Simulation summary

B2GP-PLYP-D3(BJ)//ωB97X-D3(BJ) gives gaseous Co(EtCp)(OH)⁺ (singlet, cation of: (ethylcyclopentadienyl)(hydroxo)cobalt) (remark: the triplet is spin-contaminated, so the true gap may differ much; a ground state's spin is unsure) a S–T gap E_triplet − E_singlet (without ZPVE) of 1.28 eV.